First-principles data

InGaN2 [P4/mmm] (at 5 GPa) was studied in DFT-PBEsol, where its lattice constant a equals 3.140 Å, its lattice constant c equals 4.433 Å, its density equals 8.077 g/cm³, its mean distance to the nearest neighbour equals 2.217 Å, its shortest distance from N to its first shell of neighbours equals 2.217 Å and its longest distance from N to its first shell of neighbours equals 2.220 Å. Bi1 Cu1 Se2 [#160] was studied in DFT-PBEsol, where its lattice constant a equals 4.074 Å, its lattice constant c equals 21.63 Å, its density equals 6.899 g/cm³ and its mean distance to the nearest neighbour equals 2.516 Å. Within DFT-PBE, Na1 P5 Y1 Zn6 [#107] is found to have a lattice constant a of 3.889 Å, a lattice constant c of 32.25 Å, a density of 4.488 g/cm³ and a mean distance to the nearest neighbour of 2.558 Å. Al1 In2 P2 Sb1 [#44] was studied in DFT-PBEsol, where its lattice constant a equals 4.191 Å, its lattice constant b equals 4.235 Å, its lattice constant c equals 17.88 Å, its density equals 4.609 g/cm³ and its mean distance to the nearest neighbour equals 2.527 Å. Co3 Ni3 Pt2 [#115] (-1% biaxial strain parallel to (001)) was studied in DFT-PBEsol, where its lattice constant a equals 3.575 Å, its lattice constant c equals 7.248 Å, its density equals 13.32 g/cm³, its mean distance to the nearest neighbour equals 2.528 Å, its shortest distance from Co to its first shell of neighbours equals 2.528 Å and its longest distance from Co to its first shell of neighbours equals 2.553 Å. C6 Mo1 Nb3 Ta2 [#156] was studied in DFT-PBEsol, where its lattice constant a equals 3.133 Å, its lattice constant c equals 15.30 Å, its density equals 10.32 g/cm³, its mean distance to the nearest neighbour equals 2.206 Å, its shortest distance from Ta to its first shell of neighbours equals 2.201 Å and its longest distance from Ta to its first shell of neighbours equals 2.214 Å. Within DFT-PBEsol, Hg1 Mg1 S2 [#160] (-1.2% biaxial strain parallel to (0001)) is found to have a lattice constant a of 4.048 Å, a lattice constant c of 19.99 Å, a density of 5.076 g/cm³, a mean distance to the nearest neighbour of 2.466 Å, a shortest distance from S to its first shell of neighbours of 2.445 Å and a longest distance from S to its first shell of neighbours of 2.529 Å. Within DFT-PBEsol, C1 V2 [#164] (+1.5% biaxial strain parallel to (0001)) is found to have a lattice constant a of 2.902 Å, a lattice constant c of 4.448 Å, a density of 5.828 g/cm³, a mean distance to the nearest neighbour of 2.017 Å, a shortest distance from C to its first shell of neighbours of 2.017 Å and a longest distance from C to its first shell of neighbours of 2.017 Å. In the lab, unstrained C1 V2 (Mo2C type, P-3m1) shows a = 2.9, c = 4.587 Å and a density of 5.75 g/cm³ (x-ray).